Simulation summary

LaRh2Zn4 intermetallic (I4/mmm, #139) by r²SCAN -> cell volume per atom 16 Å³/atom
wurtzite InSb (P63mc) by LDA -> lowest zone-centre optic mode frequency (negative when imaginary) 28.78 1/cm
aluminum gallium tin iodide (AlGaSnI6) (R3, #146), uniaxial strain ∥ [1-100]: -0.5% by r²SCAN50 -> theoretical minimum vertical band gap 5.075 eV
potassium copper antimonide (K3Cu3Sb2) (R-3m, #166) by LDA (remark: doubtful) -> hole effective mass (harmonic mean over directions) 0.573 m0
LaY2Sn (P4mm) by r²SCAN -> E_f -0.4 eV atom⁻¹
Mg2Pd2Al (Immm), +0.5% uniaxial strain along [001] by HSE (remark: without LO-TO splitting) -> top zone-centre optical mode 373 1/cm
barium copper chromium arsenide (BaCuCrAs2) (I-4m2, #119) by HSE -> cell volume per atom 22 Å³/atom
MgInZr8Cu2 intermetallic (I4/mmm, #139) by HSE -> cell volume per atom 21 Å³/atom